| compound | case | theory | remark | volume per cation site [Å³] | mean in-plane stress (positive if tensile) [GPa] |
|---|---|---|---|---|---|
| tetragonal P42/nmc HfO₂ with Ca substituting 3.12% of the cation sites and charge-compensating vacancies on 1.56% of the O sites | epitaxially strained to the (111) plane of the polar phase at -1% biaxial strain, in its own lowest-energy orientation, single Hf₃₁CaO₆₃ SQS | r2SCAN+rVV10 | the tetragonal cell is distorted, and is tetragonal only on average | 33.06 | -1.3 |